First-principles data

compound; symmetry; system; functional; remark; result
non-crystalline In–Ga–Zn oxide with [In]:[Ga]:[Zn] = 2:1:1; -; In atom (bonded to 6 O at 2.04 to 2.53 Å), quenched structure 8, no defects; HSE06 on r2SCAN geometries; "such values missed their lab check, which had only other elements; a learned potential made the glass"; ¹¹⁵In nuclear quadrupole coupling constant (C_Q) -276 MHz
extra nickel atom in amorphous SiOₓ where x = 1.5; -; charge +2 e, most stable site in each amorphous cell, cell-averaged; r2SCAN meta-GGA; "this method missed its lab check; the glass is a bond-switching model"; d_NN of Ni 2.04 Å
H2* dissociation to 2 H* on Cp/Rh(211) at 2.2 Cp/nm²; -; slab cell with a surface area of 1.78 nm²; r2SCAN+rVV10//rev-vdW-DF2; "the same calculation in rev-vdW-DF2 missed its lab check on clean surfaces' barriers; the layer rearranges into a higher form than its reference, and a lower one may exist; the slab's lower magnetic state isn't used"; "reverse E_a relative to isolated adsorbed products 0.90 eV; energy of the activated complex relative to the reactant in the gas phase -0.29 eV"
TiC; Fm-3m; Nb_i diffusion; PBEsol on r2SCAN geometries; not checked against measurements; "barrier to long-range 3D migration 2.77 eV; highest saddle-point energy along the Nb diffusion path relative to bulk Nb 10.86 eV; ΔE (true interstitial − most stable form, on a host atom's site) 1.21 eV; activation energy for migration as a true interstitial, with no stop on a host atom's site 1.56 eV"
lone Ir adatom at a step of Pt(100) whose edge runs along a close-packed row; -; -; transition-state theory on PBEsol with r2SCAN+rVV10's prefactor; "the same calculation in r2SCAN+rVV10 missed its lab check on barriers; the adatom is metastable, as it's lower once it enters or rearranges the surface; functionals disagree on its spin"; "hopping rate per path along the step edge, at its foot, at 25 °C 2.8e-05 s⁻¹; hopping rate per path along the step edge, at its foot, at 100 °C 0.076 s⁻¹; hopping rate per path along the step edge, at its foot, at 250 °C 640 s⁻¹; hopping rate per path along the step edge, at its foot, at 400 °C 95000 s⁻¹"
wet-etch step in which H3PO4 in water breaks the Si-O bond of the SiO2 cluster model Si(OSiH3)(OH)2-OSiH3; -; microsolvated by 2 extra waters, 1 mol/L etchant, associative route; ωB97M-V/SMD//B3LYP-D4; this method missed its lab check; "gas-phase electronic contribution to ΔG‡ at 25 °C -25.3 kJ/mol; implicit solvation contribution to the free energy barrier at 25 °C 26.4 kJ/mol; zero-point vibrational energy (ZPVE) contribution to the Gibbs energy of activation at 25 °C 5.6 kJ/mol; thermal enthalpy part of the Gibbs energy barrier at 25 °C -4.0 kJ/mol; −TΔS contribution to ΔG‡ at 25 °C 64.8 kJ/mol"
aqueous cleavage of the Si-O bond of Si(C(CH3)3)(CH3)2-OSiH3 (a cluster model of a silylated oxide or low-k film) by HF with H3O⁺; -; 3 extra explicit H2O, [preassociated etchant] = 1 M, direct route, no adduct; B3LYP-D4/C-PCM; this method missed its lab check; Gibbs free energy increase at 25 °C between the two points that define the ωB97M-V barrier 118.2 kJ/mol
bare tetragonal SrTiO3(001), SrO-ended; -; ordered monolayer of the alcohol C18H38O (R-OH → RO* + H*, R = octadecyl, H* on a surface anion); BEEF-vdW on rev-vdW-DF2 geometries; this kind of calculation missed its lab check; preferred areal density based on per-molecule energy (3.3 versus 4.95) 3.30 molecules/nm²
wurtzite ZnO; P63mc; rhodium substitutional on zinc (Rh_Zn), lowest formation energy configuration for each q; r2SCAN meta-GGA; not checked against measurements; "lowest principal value of the elastic dipole tensor for q = +1, E_F = E_VBM (positive = expansive) 3.4 eV; elastic dipole tensor, middle principal component, q = +1, E_F at VBM, positive if the defect expands the lattice 10.5 eV; largest eigenvalue of the defect force-dipole tensor at charge +1, with the Fermi level at the valence band edge (positive when the defect expands the lattice) 10.5 eV"
the gas-phase protolysis NbF5 + CH3SH → Nb(CH3S)F4 + HF; -; -; ωB97M-V//ωB97X-D3(BJ); "this method missed its lab check on activation energies; the saddle lies below the separated products"; enthalpy of the singlet transition state relative to the separated reactants at 298 K 34.2 kJ/mol
Hf(MeCp)2Me(OMe) adsorbed on bare β-Mo2N(001); -; intact molecule, surface coverage 0.69 nm^-2; vdW-DF2; "partly dissociated, with a bond stretched by over 18%; the surface is metastable, as it has a lower form"; shortest Hf-Mo bond length between adsorbate and surface 3.02 Å
monoclinic HfO2; P21/c; Ti on Hf's site next to interstitial F, charge -2, spin 1/2, about C1 symmetry, nucleus: Hf with 7 O at 2.04 to 2.25 Å, 3.47 Å from the atom with the most spin; r2SCAN on HSE06 geometries; "hardly checked against measurements for such a metal; the isotropic part lacks core polarization"; "A_iso(¹⁷⁷Hf) 5.02 MHz; ¹⁷⁷Hf dipolar HFC A_dip (A∥ = A_iso + 2A_dip) -0.15 MHz"
zircon-type HfSiO4; -; manganese substitutional on hafnium (Mn_Hf), 0 charge state, S = 3/2, near-C2v symmetry; HSE06 hybrid DFT; -; "summed spin population Σρ(Hf) 0.01 electrons; summed spin population Σρ(Mn) 3.14 electrons; summed spin population Σρ(O) -0.16 electrons; summed spin population Σρ(Si) 0.01 electrons"
initially clean amorphous InGaZnO4 in which O is replaced by 2 Cl, 0.9 per square nanometre; -; recoil ejection of ZnCl from the surface, 12.04 eV recoil along the outward surface normal applied to ZnCl as a unit, bridging ligands included, 2 Zn-O, 1 Zn-Cl and 1 Cl-Zn surface bonds, Zn 1.37 Å beneath the topmost atom, 1.16 nm² supercell, T = 0 K, single MD trajectory; r2SCAN molecular dynamics; a learned potential made the glass; greatest atomic displacement in the substrate at the instant the recoiling ZnCl escapes 0.93 Å
the reaction Ni(CH3C(O)CHC(CH2)O)* → Ni* + CH3C(O)CHC(CH2)O* on Al-terminated Ni2Al3(10-11); -; -; harmonic transition-state theory on rev-vdW-DF2; "this method missed its lab check on barriers; the saddle is mainly another motion than the bond's breaking"; "log₁₀ of the forward rate constant k_f (s⁻¹) at 200 °C 4.9; log₁₀ of the forward rate constant k_f (s⁻¹) at 300 °C 6.5; log₁₀ of the forward rate constant k_f (s⁻¹) at 400 °C 7.7; log10 of the reverse rate constant in s⁻¹ at 300 °C, per site at unit coverages 0.6"
the 180° domain wall on (110) in polar orthorhombic (Pca21) Hf0.75Zr0.25O2; -; with the tetragonal pattern reversed and the polar layers in register, cations ordered with one Zr in each 12-atom cell; r2SCAN+rVV10; not checked against measurements; "wall energy 175.4 mJ/m²; activation energy for concerted one-step motion of the full wall with oxygen crossing the cation plane 44.9 mJ/m²; field that removes the barrier for the whole wall to move at 0 K (with oxygen crossing the cation plane) 5.7 MV/cm; polarization change across the domain wall, with oxygen crossing the cation plane 135.1 μC cm⁻²; normal expansion at the domain wall, δ_⊥ -7 pm"
monoclinic ZrO2; P21/c; hafnium–carbon complex (Hf_Zr–C_O), charge -1, spin 1/2, on the O site with 4 Zr at a mean 2.21 Å, about C1 symmetry, nucleus: O with 4 Zr at 2.13 to 2.32 Å, 2.7 Å from the atom with the most spin; HSE06 hybrid DFT; this charge is never the stable one; net p-electron spin within the atom's projector augmented-wave sphere 0.025 electrons
Al2SbAs; P-4m2; argon interstitial (Ar_i), ordered alloy; G0W0 from r2SCAN + r2SCAN+rVV10 relaxation energies; "the carriers may be the host's own; a charge may not be stable; a lower state may be missing; spin-orbit coupling matters here, and is left out; not converged with the cell's size; not checked against measurements"; ε(2+/0) − E_v 0.04 eV
C; Fd-3m; niobium substitutional (Nb_C), spin magnetic moments of 1 and 2 μB in charge states 0 and -1, respectively; r2SCAN meta-GGA; such energies were too low in their lab check; "vertical emission energy for radiative capture of an electron by the defect in charge state 0 1.22 eV; vertical defect-to-conduction-band transition energy, initial charge -1 1.32 eV; vertical emission energy for radiative hole capture at charge state -1 3.04 eV; vertical valence-band-to-defect transition energy, initial charge 0 3.13 eV"
wurtzite AlN; P63mc; Si on Al's site next to Ti on Al's site, charge -1, spin 3/2, about C1 symmetry, nucleus: Al with 4 N at 1.82 to 1.91 Å, 3.32 Å from the atom with the most spin; HSE06 hybrid DFT; the isotropic part lacks core polarization; "a_iso(²⁷Al) 9.17 MHz; axial part b of the aluminum-27 hyperfine interaction (A∥ = A_iso + 2b) 0.43 MHz"
a shorted capacitor of wurtzite Al0.67Sc0.33N (0001) between Mo(110) electrodes; -; 8 cation planes thick, ordered alloy with zigzag chains of the rarer cation, bcc Mo strained to fit the film, abrupt single-domain model, with Al in place of the metal of the electrode's first plane at its top interface, polarized away from the top interface, planes counted from the interface that the polarization points away from; r2SCAN+rVV10; "not checked against measurements; an electrode reconstructed"; "out-of-plane polar cation–anion displacement δ_z in cation plane 7 0.53 Å; out-of-plane polar cation–anion displacement δ_z in cation plane 8 0.56 Å"
α-Al2O3; -; magnesium–carbon complex (Mg_Al–C_Al), charge -1, spin 1/2, about C1 symmetry, nucleus: Al with 6 O at 1.76 to 2.08 Å, 2.9 Å from the atom with the most spin; r2SCAN on HSE06 geometries; the isotropic part lacks core polarization; "a_iso(²⁷Al) 15.0 MHz; axial part b of the aluminum-27 hyperfine interaction (A∥ = A_iso + 2b) 1.56 MHz"
gas-phase dissociative ionization e⁻ + MgCp(OtBu) → Mg(OtBu) + Cp⁺ + 2 e⁻; -; -; PBE0-D3(BJ)//ωB97X-D3(BJ); not checked against measurements; thermochemical threshold at 0 K 11.64 eV
β-Si3N4(0001) with 6.0 NH2 and 6.0 NH per nm²; -; "reaction Si-N-H* + AlMe3 → Si-N-AlMe2* + CH4 (next cycle's ligand exchange; following N-H* + SiCl4 → N-SiCl3* + HCl and then N-SiCl3* + NH3 → N-SiCl2(NH2)* + HCl and then N-SiCl2(NH2)* + NH3 → N-SiCl(NH2)2* + HCl and then N-SiCl(NH2)2* + NH3 → N-Si(NH2)3* + HCl; the grafted Si is bonded to one NH of the surface), 1.50 nm² cell"; HSE06-D3(BJ)//r2SCAN+rVV10 with a ωB97M-V cluster correction; not checked against measurements; "reactant adsorption energy (negative if bound) -1.58 eV; energy of reaction ΔE_r (reactants and products both separated) -2.07 eV; reaction energy ΔE_r before product desorption, referenced to the separated reactants -2.19 eV; desorption energy of the gaseous byproduct 0.11 eV"